DFT results

We ran r²SCAN-D4/SMD//B3LYP-D4 on the aqueous cleavage of the B-O bond of [B(OH)F2-OSiH3]⁻ (a cluster model of borosilicate glass) by HF (3 extra explicit H2O, [etchant] = 1 M, dissociative mechanism) (remark: this method missed its lab check; the change with temperature is unreliable; rough, as its top isn't a saddle) and found that its log10 of the Eyring rate constant per bond (s⁻¹) at 80 °C and 1 M etchant is 2.0.